We ran r2SCAN+rVV10 on O2 on clean IrO2(110) (adsorbed without dissociation, 0.83/nm²) (remark: the program warned about an electronic state; the thin slab distorts) and found that its net atoms-in-molecules (Bader) charge on the adsorbate is -0.58 e, its adsorption-induced work function change is 0.36 eV and its absolute value of the Hirshfeld magnetic moment on the adsorbate is 0.50 Bohr magnetons.